First-principles data

## [GeCl(OH)₄]⁻ in aqueous solution, trigonal bipyramidal, singlet
ωB97M-V/SMD//B3LYP-D4 with no outer waters results
net atomic charge of germanium from intrinsic atomic orbitals: 1.66 e
IAO charge on the Cl ligand: -0.68 e
IAO charge per coordinated OH group (avg.): -0.49 e
intrinsic atomic orbital (IAO) charge of the most positive hydrogen: 0.404 e

## hydroxylated m-HfO₂(1̄11) slab with 2.3 singly coordinated and 2.3 bridge-bonded OH groups per nm² of surface, surface Hf atom (bonded to 6 O, and to S of the adsorbate; 1.8 Å below the adsorbate-free surface's top heavy atom) beside intact adsorbed HexSH, coverage 0.76 per nm²
HSE06 ΔSCF on r2SCAN+rVV10 geometries results
remark: its lab check passed, but had no case like this; less sure for a transition metal in a compound
ΔEB(Hf 4f7/2) relative to the substrate line: 0.09 eV

## bare (1̄11) surface of the monoclinic polymorph of ZrO₂, ordered monolayer of the phosphonic acid C12H27O3P (R-PO(OH)2 → RPO3H* + H*, R = dodecyl, H* on a surface anion), 2.25 molecules per nm², 1 per cell
rev-vdW-DF2 results
remark: this kind of calculation missed its lab check; such changes were mostly too negative; protons moved, so the layer isn't quite the equation's product
change in work function after coating, taken as the vacuum-level step with band bending neglected: -1.05 eV

## Si (#227), in compression along [110], other stresses relaxed
DFT (r2SCAN) results
transverse strain perpendicular to the loading direction and to [001] at 0.8% compressive strain: 0.0 %
transverse strain perpendicular to the loading direction and to [001] at 2% compressive strain: 0.1 %
transverse strain perpendicular to the loading direction and to [001] at 4% compressive strain: 0.3 %
transverse strain perpendicular to the loading direction and to [001] at 6% compressive strain: 0.5 %
transverse strain perpendicular to the loading direction and to [001] at 8% compressive strain: 0.6 %
transverse strain perpendicular to the loading direction and to [001] at 10% compressive strain: 0.9 %

## rock salt MgO, aluminum–vacancy pair moving on the magnesium sublattice, path: the lowest for long-range travel, charge -1
DFT (PBEsol) results
remark: a rival form or path lies close; not checked against measurements
lowest eigenvalue of the saddle-point elastic dipole tensor relative to the orientation-averaged ground state (positive for lattice expansion): 1.1 eV
intermediate principal component of the activation elastic dipole, saddle point minus orientation-averaged ground state (positive if it expands the crystal): 5.5 eV
ΔP_max, largest principal elastic dipole of the transition state after subtracting the orientation-averaged ground-state dipole (positive for dilatation of the crystal): 11.8 eV

## gaseous AsH(OH), name: hydrido(hydroxo)arsenic
ωB97M-V without VV10//ωB97X-D3(BJ) results
magnitude of the dipole moment: 1.24 D

## (101) face of alpha-cristobalite SiO₂ carrying 4.9 hydroxyls per square nanometre as single silanols, Si atom (in Cl3H2HfO3Si; bonded to 3 O, and to O of the surface) of the adsorbed product of the step Si-O-H* + HfCl4 → Si-O-HfCl3* + HCl (earlier: SiCl4 binds at O-H and loses Cl as HCl, then H2O replaces the grafted group's Cl with OH, releasing HCl (three times)), coverage 0.61 per nm²
HSE06 ΔSCF on r2SCAN+rVV10 geometries results
remark: its lab check passed, but had no case like this; the product may have lower forms
Si 2p3/2 XPS peak position on a binding-energy scale zeroed at the adsorbate-free surface's vacuum level and calibrated with one measured line: 108.31 eV
ΔEB(Si 2p3/2) relative to the substrate line: -0.38 eV

## amorphous InGaZnO_x (In/Ga/Zn molar ratio 4/2/3), In atom (bonded to 5 O; to 6 O without the defect; 2.49 Å from the defect) at an O vacancy holding two H (charge 0; as two H on metals; the missing O was bonded to 3 In and 1 Zn; nearest metals Zn at 2.1 Å, In at 2.2 Å, In at 2.3 Å, In at 2.5 Å and Zn at 3.1 Å)
DFT (r2SCAN) results
remark: not checked against measurements; a learned potential made the glass; with the core hole its sign may differ
initial-state indium 1s core-electron binding energy minus its mean value in the film without defects: 0.28 eV
In 1s binding energy shift in the initial-state approximation, relative to the same atom without the defect: 0.60 eV

## TiN(001)/amorphous HfO₂/TiN(001), added O atom (bonded to 5 Ti at 2.05 to 2.26 Å; in the electrode's outer plane) at O on N's site (in the electrode's outer plane) in a stack
r2SCAN ΔSCF results
remark: atoms' shifts narrowly missed their lab check; one small model of the interface; the stack has a lower, rebuilt form; the oxide's binding energies are probably too high
O 1s core-electron binding energy (CEBE) from the Fermi level, with one-line calibration to experiment: 530.69 eV

## alpha-N₄Si₃, hydrogen at the nitrogen position (HN), on the 2a site with 3 Si neighbours at a mean 1.73 Å, with the pure elements as reservoirs
r2SCAN with HSE06 band edges results
remark: not checked against measurements
defect formation energy E^f for a mid-gap Fermi level: 5.31 eV
energetically most favorable charge state, Fermi level halfway between VBM and CBM: 0.00 e

## uncovered (111) face of rhodium, Cl atom (bonded to Si, and to Rh of the surface) of intact adsorbed SiMe3Cl, coverage 1.01 per nm²
RPBE ΔSCF on r2SCAN+rVV10 geometries results
remark: not checked against measurements; at best metastable, as a reacted form is lower
core-level Cl 2p3/2 binding-energy shift (relative to Cl bonded to Si in gaseous SiMe3Cl, after adding the adsorbate-free surface's work function): -0.71 eV

## Ru(0001) with one hcp-bound O atom per four top-layer Ru atoms (2×2 periodicity), C atom (bonded to 3 H and C; C-C 1.52 Å) of intact adsorbed SiMe3(NEt2), coverage 0.99 per nm²
PBEsol ΔSCF on r2SCAN+rVV10 geometries results
remark: not checked against measurements; the hole is probably overscreened in this small cell
core-level C 1s binding-energy shift (relative to C bonded to 3 H and C in gaseous SiMe3(NEt2), after adding the adsorbate-free surface's work function): -0.02 eV

## YAgSi (P-62m), r2SCAN structure
r2SCAN with spin–orbit coupling results
ballistic-limit conductance per cross-sectional area, current crossing the (0001) plane: 0.101 ×10¹⁵ S/m²
ballistic-limit conductance per cross-sectional area, current crossing the (101̄0) plane: 0.0563 ×10¹⁵ S/m²
ballistic-limit conductance per cross-sectional area, current crossing the (112̄0) plane: 0.0555 ×10¹⁵ S/m²
ballistic-limit conductance per cross-sectional area, current crossing the (101̄1) plane: 0.0917 ×10¹⁵ S/m²

## aqueous cleavage of the Si-Si bond of SiH(OSiH3)2-SiH3 (a cluster model of silicon's native oxide) by water, 3 further explicit waters, in pure water, an alternative to the lowest path found, associative path
LC-ωPBE-D3(BJ)/SMD//B3LYP-D4 results
remark: this method missed its lab check
activation free energy at 25 °C (largest rise from the reactants or any earlier minimum): 113.4 kJ mol⁻¹

## the gas-phase dissociative electron attachment e⁻ + Ta(NtBu)(NEt2)2 → Ta(NEt2)2⁻ + NtBu
B2GP-PLYP-D3(BJ)//ωB97X-D3(BJ) results
remark: not checked against measurements; a ground state's spin is unsure; spin-contaminated
0 K thermochemical limit for the reaction: 6.29 eV

## reaction 5/4 Mo3Si(s) + MoF5(g) → 19/4 Mo(s) + 5/4 SiF4(g)
rev-vdW-DF2 results
remark: this method missed its lab check, putting depositions too far uphill
ΔEel for the reaction: -4.02 eV
free energy change of the reaction at 200 °C, 1 bar of each gas: -3.92 eV
free energy change of the reaction at 300 °C, 1 bar of each gas: -3.90 eV
free energy change of the reaction at 400 °C, 1 bar of each gas: -3.89 eV

## the aqueous cleavage of the Si-O bond of Si(OSi(OH)3)2F-OSi(OH)3 (a cluster model of SiO2) by acid hydrolysis with H3O⁺, 3 further explicit waters, etchant at 1 mol/L, associative path
ωB97M-V/C-PCM//B3LYP-D4 results
remark: this method missed its lab check; the change with temperature is unreliable; probably too high, as the hydronium must stay beside the bond
base-10 logarithm of the per-bond Eyring rate in s⁻¹ at 80 °C and an etchant concentration of 1 mol L⁻¹: -2.6
base-10 logarithm of the per-bond Eyring rate in s⁻¹ at 160 °C and an etchant concentration of 1 mol L⁻¹: -1.7

## gaseous RhF6, name: rhodium hexafluoride
B2GP-PLYP-D3(BJ)//ωB97X-D3(BJ) results
remark: not checked against measurements
IE_v: 14.73 eV
ionization energy (adiabatic, cation in loosely held pieces): 14.12 eV
vertical electron affinity (VEA): 5.98 eV
adiabatic electron affinity: 6.26 eV
vertical detachment energy (VDE) of the anion: 6.31 eV

## O₂_Se substitutional complex in monolayer 1T-SnSe₂ without substrate
hybrid DFT (HSE06) results
ground-state charge for electron chemical potential at midgap: 0.00 e
most positive thermodynamically stable charge: 2 e
lowest stable charge state: 0.00 e

## gas-phase reaction HfCp2Cl2 + SiH(OSiH3)3 → Hf(Si(OSiH3)3)Cp2Cl + HCl, second reactant: a molecular model of a hydride; surface modeled: silica
transition-state theory with Eckart tunneling on ωB97M-V//ωB97X-D3(BJ) results
remark: not checked against measurements
log10 of the per-collision reaction probability at 100 °C in the high-pressure limit: -35.2
log10 of the per-collision reaction probability at 200 °C in the high-pressure limit: -29.3
log10 of the per-collision reaction probability at 300 °C in the high-pressure limit: -25.4
log10 of the per-collision reaction probability at 400 °C in the high-pressure limit: -22.7

## HfSi₂ (#63), vacancy on the silicon sublattice (VSi), the 4c Si site whose nearest neighbor is Si at 2.58 Å
RPBE + defect scattering theory results
remark: not checked against measurements
direction-averaged residual resistivity per atomic percent in the dilute limit: 40.3 μΩ cm per at.%

## gas-phase dissociative ionization e⁻ + Si(OH)(OEt) → Si(OEt)⁺ + OH + 2 e⁻
CCSD(T)//ωB97X-D3(BJ) results
remark: not checked against measurements
0 K thermochemical limit for the reaction: 11.42 eV

## wurtzite AlN alloyed with Zn and Ti at 4.17% and 4.17% of the cation sites, respectively, stress-free, one quasi-random Al44Zn2Ti2N48 cell
DFT (LDA) results
c-axis longitudinal speed of sound under open-circuit conditions: 10.41 km/s

## InGaZnO4 (P2/m), vacancy of Ga, with its cations ordered, net spin 1 μB at charge -2 and 0 μB at charge -3
DFT (r2SCAN) results
remark: one charge is never the lowest (negative U); the same atoms are lower as another defect; less sure for a partly filled level; such values missed their lab check
relaxation energy in charge state -2, from the equilibrium geometry of charge state -3: 0.38 eV
Huang–Rhys S of the final charge state -2 after a vertical transition at the geometry of charge state -3: 8.2
effective vibrational quantum ħΩ at charge -2 along the generalized coordinate Q between charge states -2 and -3: 27 meV
relaxation energy in charge state -3, from the equilibrium geometry of charge state -2: 0.42 eV
Huang–Rhys S of the final charge state -3 after a vertical transition at the geometry of charge state -2: 8.9
effective vibrational quantum ħΩ at charge -3 along the generalized coordinate Q between charge states -2 and -3: 31 meV